DFT results

* tetragonal tantalum diboride (I4_1/amd), (100) surface, film thickness 4.8 Å: HSE06 N(E) within ~0.2 eV of EF 0.260 states/eV per atom
* monoclinic GeSi5 (P2_1/m), (010) surface, H-terminated 7.7 Å slab: r2SCAN electron affinity 3.4 eV
* cubic AlCr4Te8 (F-43m), neutral Cr vacancy defect (VCr), 26-atom supercell, elemental reference states: PBEsol formation energy E_f 1.3 eV
* tetragonal GaInCuAgSe4 (I-4), Cd-on-Cu substitution (CdCu), sublattice concentration 1/4: HSE06 energy of substitution 0.6 eV
* tetragonal Mo2YSi2C (P4/mmm), Ge-on-Si substitution (GeSi), sublattice concentration 1/16: LDA N(E) within ~0.4 eV of EF 0.550 states/eV per atom
* Ba2TlNbO6 (R-3): r2SCAN theoretical widest gap in the density of states around EF 2.658 eV, theoretical ε(lowest unoccupied) − ε(highest occupied) 2.658 eV
* cubic FeTiBa2O6 (Fm-3m), neutral Fe vacancy defect (VFe), 40-atom supercell: vdW-DF-cx N(E) within ~0.4 eV of EF 0.329 states/eV per atom, spin polarisation in the vicinity of the Fermi level -11.55 %, total spin magnetic moment of the cell 7.458 μ_B, largest atomic spin magnetic moment 2.175 μ_B
* Mg2Sn3O8 (C2/m): HSE06 effective mass of electrons 0.32 m_0